formula	symmetry	system	method	remark	γ_surf [J/m2]	expt.
(1 0 0) monoclinic Cr₃Fe₄ surface	C2/m, monoclinic	8.3 Å slab	MEAM (force field)	-	2.41	-
(1 1 0) monoclinic AgPS₃ surface	C2/m, monoclinic	5.7 Å slab	GGA-PBE	-	0.04	-
(1 0 0) orthorhombic AlBN₂ surface	Pmn2₁, orthorhombic	4.2 Å slab	GGA-PBE	doubtful: it includes the strain energy of another functional's geometry	1.32	-
(1 1 1) L12 PdPt₃ surface	-	9.1 Å slab	LDA (VWN)	doubtful: it includes the strain energy of another functional's geometry	2.08	-
(0 1 0) orthorhombic AsGaIn₂N₂ surface	Imm2, orthorhombic	7.5 Å slab	r²SCAN	doubtful: it includes the strain energy of another functional's geometry	0.94	-
(1 0 0) marcasite-type ruthenium diantimonide surface	-	12.0 Å slab	revPBE	doubtful: it includes the strain energy of another functional's geometry	1.48	-
(1 1 0) α′-CoFe surface	-	8.0 Å slab	EAM (force field)	-	1.75	-
NbRu2Ti	Fm-3m	(110) surface, 8.7 Å film	GGA-PBEsol	-	2.38	-
(11-20) rhombohedral CIn₂S surface	R3m, rhombohedral	3.8 Å slab	GGA-PBE	-	0.60	-
(10-10) rhombohedral CuTa surface	R-3m, rhombohedral	4.8 Å slab	GGA-PBE	-	1.82	-
NbVC	P21/m	(010) surface, 6.0 Å film	SevenNet-0 (machine-learned potential)	-	2.76	-
(1 0 0) orthorhombic B₂FeNi surface	Pmn2₁, orthorhombic	6.1 Å slab	MACE-MPA-0 (machine-learned potential)	-	2.47	-
Si2CGe	P3m1	(11-20) surface, 8.6 Å film	GGA-PBE	doubtful: it includes the strain energy of another functional's geometry	0.05	-
(0 1 0) orthorhombic CaF₄Zn surface	Cmmm, orthorhombic	3.5 Å slab	vdW-DF-cx	-	0.82	-
FeSb2	Pnnm	(010) surface, 6.5 Å film	MACE-MPA-0 (machine-learned potential)	-	0.85	-
(1 1 0) monoclinic CaNSr surface	P2/m, monoclinic	6.3 Å slab	PET-OMat-S (machine-learned potential)	-	0.38	-
cubic palladium ditelluride (PdTe₂)	Pa-3, cubic	(1 1 1)-oriented surface, 11.4 Å slab	MACE-MPA-0 (machine-learned potential)	-	0.42	-
(1 0 0) monoclinic Cu₅Ni surface	C2/m, monoclinic	11.4 Å slab	MEAM (force field)	-	1.44	-
InGaO3	R-3	(0001) surface, 4.7 Å film	vdW-DF-C09	doubtful: it includes the strain energy of another functional's geometry	1.54	-
TiAl2N3	Pmmn	(010) surface, 8.2 Å film	PET-OMAD-S (machine-learned potential)	-	1.47	-
(11-20) trigonal STeZn₂ surface	P3m1, trigonal	4.0 Å slab	PET-MAD-S 1.6 (machine-learned potential)	-	0.24	-
(11-20) trigonal CCdSSi surface	P3m1, trigonal	8.3 Å slab	AM05	doubtful: it includes the strain energy of another functional's geometry	0.52	-
(0 0 1) rock-salt potassium chloride surface	Fm-3m, cubic	15.6 Å slab	GGA-PBE	doubtful: it includes the strain energy of another functional's geometry	0.10	surface energy 0.11 J/m² ((001) face, extrapolated to 0 K, cleavage or contact angle)
(0 0 1) monoclinic HfO₄Sn surface	P2₁/c, monoclinic	10.7 Å slab	PET-OMAD-S (machine-learned potential)	-	1.45	-
(1 0 0) monoclinic GePd₂Si surface	P2₁, monoclinic	4.9 Å slab	PET-MAD-S 1.6 (machine-learned potential)	-	0.72	-
(1 0 0) orthorhombic CNb₂Te surface	Imm2, orthorhombic	4.8 Å slab	GGA-PBEsol	doubtful: it includes the strain energy of another functional's geometry	1.19	-
(1 0 0) FeB-type titanium monosilicide surface	Pnma, orthorhombic	6.5 Å slab	GGA-PBE	doubtful: it includes the strain energy of another functional's geometry	2.34	-
NaBi	P4/mmm	(110) surface, 7.3 Å film	PET-OMAD-S (machine-learned potential)	-	0.43	-
(0 1 0) orthorhombic Al₂Cu surface	Cmcm, orthorhombic	17.5 Å slab	GGA-PBE	doubtful: it includes the strain energy of another functional's geometry	1.06	-
(0 1 0) β-nickel diarsenide surface	-	8.6 Å slab	GGA-PBEsol	-	1.14	-
(1 1 0) tetragonal COZr₂ surface	P4/mmm, tetragonal	9.2 Å slab	SevenNet-l3i5 (machine-learned potential)	-	1.16	-
(0 0 1) orthorhombic In₂PtSr surface	Cmcm, orthorhombic	16.0 Å slab	GGA-PBE	-	0.80	-